Calculated properties

We ran r2SCAN on Sc2PtGa2 [P4/mbm] and found that its states at Fermi level with spin-orbit coupling is 0.55 per eV per atom. When La4Te2SeS [P2/m] is calculated with r²SCAN+rVV10, the states at Fermi level with spin-orbit coupling is 0.35 per eV per atom. When Li3PaU3S8 [R-3m] is calculated with r2SCAN, the states at Fermi level with spin-orbit coupling is 0.32 per eV per atom. We ran r2SCAN on monoclinic Ca8Pt2Ge [Cm, No. 8] and found that its states at Fermi level with spin-orbit coupling is 0.47 per eV per atom. When tetragonal AgAu7Ga2Sn2 [I4/mmm, No. 139] is calculated with r2SCAN, the states at Fermi level with spin-orbit coupling is 0.31 per eV per atom. We ran r2SCAN on tetragonal TaNi7P2 [I4/mmm, No. 139] and found that its states at Fermi level with spin-orbit coupling is 0.80 per eV per atom and its cohesive energy with spin-orbit coupling is 5.05 eV/atom. We ran r2SCAN on CaMgPt2Si2 [P-3m1] and found that its states at Fermi level with spin-orbit coupling is 0.37 per eV per atom and its cohesive energy with spin-orbit coupling is 4.79 eV/atom. We ran r2SCAN on monoclinic AuZn11In [C2/m, No. 12] and found that its states at Fermi level with spin-orbit coupling is 0.28 per eV per atom. When trigonal TlRuSbO6 [P312, No. 149] is calculated with r2SCAN, the states at Fermi level with spin-orbit coupling is 0.16 per eV per atom. We ran r2SCAN on orthorhombic Mg2Pd2Sn [Immm, No. 71] and found that its states at Fermi level with spin-orbit coupling is 0.37 per eV per atom. When Ba3SrPt8 [R3m] is calculated with r2SCAN, the states at Fermi level with spin-orbit coupling is 0.56 per eV per atom. When Au14InGe [Amm2] is calculated with r2SCAN, the states at Fermi level with spin-orbit coupling is 0.27 per eV per atom. When La3Au4Ge4 [Immm] is calculated with r2SCAN, the states at Fermi level with spin-orbit coupling is 0.33 per eV per atom. When Ag2BiCuF8 [P-1] is calculated with r²SCAN+U, the states at Fermi level with spin-orbit coupling is 0.38 per eV per atom. When HfNi2Pt [Cmcm] is calculated with r2SCAN, the states at Fermi level with spin-orbit coupling is 0.22 per eV per atom and the cohesive energy with spin-orbit coupling is 5.82 eV/atom. When trigonal MgHfPt2Al2 [P-3m1, No. 164] is calculated with r2SCAN, the states at Fermi level with spin-orbit coupling is 0.39 per eV per atom and the cohesive energy with spin-orbit coupling is 5.13 eV/atom. We ran r2SCAN on orthorhombic Mn2Pt5Zn [Pbam, No. 55] and found that its states at Fermi level with spin-orbit coupling is 0.39 per eV per atom and its cohesive energy with spin-orbit coupling is 4.78 eV/atom. When La2AgSn8 [P4/mmm] is calculated with r2SCAN, the states at Fermi level with spin-orbit coupling is 0.50 per eV per atom. When hexagonal BiZr4N2S [P-6m2, No. 187] is calculated with r2SCAN, the states at Fermi level with spin-orbit coupling is 0.46 per eV per atom. We ran r2SCAN on orthorhombic NbW2Si6 [C222, No. 21] and found that its states at Fermi level with spin-orbit coupling is 0.22 per eV per atom and its cohesive energy with spin-orbit coupling is 5.82 eV/atom. When monoclinic YbGa4 [C2/m, No. 12] is calculated with r2SCAN, the states at Fermi level with spin-orbit coupling is 0.37 per eV per atom. When Pt3Cu4 [R3] is calculated with r2SCAN, the states at Fermi level with spin-orbit coupling is 0.56 per eV per atom and the cohesive energy with spin-orbit coupling is 4.54 eV/atom. We ran r2SCAN on orthorhombic Li2AuAs [Cmcm, No. 63] and found that its states at Fermi level with spin-orbit coupling is 0.03 per eV per atom. We ran r2SCAN on Mg4NiAu3 [P4/mmm] and found that its states at Fermi level with spin-orbit coupling is 0.32 per eV per atom.